Simulation summary

MoPt2Si3 [Pmc21] | SCAN | density of electronic states g(E) within roughly 0.4 eV on either side of the Fermi level 0.193 states/eV per atom
zinc blende Sn0.5Ge0.5, indium atom occupying a tin lattice site, doped with 12.5% indium | DFT-LDA | density of electronic states g(E) within roughly 0.4 eV on either side of the Fermi level 0.173 states/eV per atom